r2SCAN run on O3SnSr [#74], [010]–[100] shear strain: +1.5% finished: frequency of the lowest Γ-point optical mode (negative values denote imaginary frequencies) = 65.41 cm-1, average high-frequency dielectric constant = 3.969, direction-averaged n(0) = 1.992
PET-OMat-S (machine-learned potential) run on Hg4CdSe2Te3 [Imm2], -0.5% biaxial strain in the (010) plane finished: frequency of the lowest Γ-point optical mode (negative values denote imaginary frequencies) = 19.91 cm-1
PBEsol run on C2InSeTi4 [#187] finished: frequency of the lowest Γ-point optical mode (negative values denote imaginary frequencies) = 77.37 cm-1, basal-plane ρ_e-ph at room temperature = 13.09 μΩ·cm, c-axis ρ_e-ph at room temperature = 32.08 μΩ·cm, electron-phonon coupling constant λ = 0.132, mean free path of electrons at room temperature = 15.42 nm
HSE06+D3(BJ) run on MgO8Pt3 [#166] finished: frequency of the lowest Γ-point optical mode (negative values denote imaginary frequencies) = 113.8 cm-1